Calculated properties

TiTaN2 (I41/amd), O trapped at a vacancy of Ti, O next to 1 Ti and 2 Ta and 3 N / DFT-r2SCAN (remark: not checked against measurements; the real crystal is probably full of vacancies, unlike this ideal one) / Eb of interstitial O to the vacancy (no ZPE, Eb > 0 for attraction): 0.78 eV / vacancy trapping energy of interstitial oxygen with zero-point correction (positive when trapping is favorable): 0.78 eV
molybdenum nitride (MoN) (No. 62), O trapped at a vacancy of N, O next to 6 Mo and 3 N / PBEsol on rescaled r2SCAN geometries (remark: not checked against measurements; the lowest interstitial has a host atom off its site, which may take a high barrier to reach; in the undisturbed crystal it would dissolve less, bind to vacancies much more strongly and perhaps move faster) / Eb of interstitial O to the vacancy (no ZPE, Eb > 0 for attraction): 4.17 eV / energy released when the vacancy captures an interstitial O atom (positive if exothermic, with r²SCAN zero-point correction): 4.16 eV